First-principles data

HISS gives defect complex of W_Ga and H near the interface of amorphous SiO₂ on amorphous InGaZnO₄ (in the amorphous InGaZnO₄, 2.7 Å away from interface 1) (remark: one site in one model; includes a wider rearrangement of the stack; an unsure charge correction; the passivant doesn't stay bonded at the defect; its depth differs with its charge; not checked against measurements) a reaction energy of passivation with H₂ as the atomic reservoir, EF at midgap of amorphous InGaZnO₄ (negative if exothermic) of -2.02 eV.